r2SCAN+rVV10 predicts that As2TeSe2 in C2/m, #12 has a bulk modulus K of 27 GPa.